Computed values

Compound & Symmetry & System & Functional & Remark & Result \\
\hline
Pd3Nb6S16Br2 & Cm & close pair & HSE06+D3(BJ) & doubtful: it includes the strain energy of another functional's geometry & pair association energy (negative favors association) -0.211 eV \\
Sc4S5Se & C2/m & (010)-oriented surface, 5.5 Å film & DFT-HSE06 & - & average nearest-neighbor distance 2.440 Å; slab thickness d between the centres of the outermost atoms 5.716 Å; separation of the closest pair of atoms 2.387 Å \\